{"compound": "Si at the Σ5 (001) twist grain boundary in fcc Al", "system": "one solute atom per 0.80 nm²", "method": "RPBE", "remark": "the same calculation in r2SCAN missed its lab check", "segregation energy from a substitutional site in bulk Al (negative if bound) (most stable site) [eV]": -0.20}